According to HSE06, ordered WNbS2Te0.5Se1.5 (space group Pm) (remark: doubtful: it includes the strain energy of another functional's geometry) has a formation energy per atom of -0.8 eV atom⁻¹.
At the PBEsol level, CuPtAl2 (space group Pmmm) shows a ν (Hill average) of 0.388, a longitudinal sound velocity v_l (polycrystalline) of 4.704 km s⁻¹, a speed of sound (shear waves, polycrystal) of 2.010 km s⁻¹ and a Debye temperature (elastic) of 282.9 K.
According to PET-OMAD-S (machine-learned potential), Ga5InBP7 (space group R3m) (constrained to the InGa5BAs7 lattice) has a lowest zone-center optical phonon frequency (negative if imaginary) of 40.04 cm⁻¹.
At the HISS+SOC level, LuCuSn intermetallic (space group P63mc) shows a mean atomic volume of 21 A^3/atom.
At the BEEF-vdW level, ordered Mg0.5Cd0.5PbP2 (space group I-4) shows a formation energy per atom of 0.0 eV atom⁻¹.
According to r2SCAN+SOC, Y4AsBiSb2 (space group Cmmm) has a mean atomic volume of 29 A^3/atom.
At the PET-OMAD-S (machine-learned potential) level, Na2AsH (space group I4mm) shows a G_VRH of 9.56 GPa, an E_Hill of 24.65 GPa, an elastic stiffness constant C11 of 44.00 GPa, an elastic stiffness constant C12 of 8.55 GPa, an elastic stiffness constant C13 of 8.79 GPa and an elastic stiffness constant C33 of 36.09 GPa.
According to PET-OMAD-S (machine-learned potential), AgAu2Al intermetallic (space group Cm) has a lowest zone-center optical phonon frequency (negative if imaginary) of 69.94 cm⁻¹.
At the MACE-MPA-0 (machine-learned potential) level, VMn2 intermetallic (space group I4/mmm) shows an incompressibility of 186 GPa.
At the evGW0@r2SCAN level, PdMgF6 (space group R-3) shows a theoretical direct gap E_g,dir of 6.290 eV.
At the LDA level, InGa5PBi5 (space group Pmm2) shows a mean atomic volume of 29 A^3/atom.
At the PBEsol level, Ag2CdSiSTe3 (space group Cm) shows a G_VRH of 15.29 GPa, an E_Hill of 41.49 GPa, a ν (Hill average) of 0.356, a longitudinal sound velocity v_l (polycrystalline) of 3.459 km s⁻¹ and a speed of sound (shear waves, polycrystal) of 1.633 km s⁻¹.
At the PBEsol level, the scandium gallium nitride Sc2GaN3 (space group P-3m1) shows an elastic stiffness constant C13 of 102.8 GPa, an elastic stiffness constant C33 of 429.5 GPa, an elastic stiffness constant C44 of 96.72 GPa, a ν (Hill average) of 0.272, a longitudinal sound velocity v_l (polycrystalline) of 8.405 km s⁻¹ and a speed of sound (shear waves, polycrystal) of 4.705 km s⁻¹.
According to TASK, Sn3TiS5Se3 (space group R3m) (constrained to the ZrSn3S5Se3 lattice) has a theoretical band gap of 0.7 eV.
According to r2SCAN, CdIn2Te4 (space group I-42m) (remark: doubtful) has a direction-averaged optical dielectric constant of 8.354 and a directionally averaged long-wavelength refractive index of 2.890.
At the PET-MAD-S 1.6 (machine-learned potential) level, HfO2 (space group P42/nmc) (+1.8% shear strain between [001] and [110]) shows an E_strain of 0.228 meV/atom and a shearing stress of 0.312 GPa.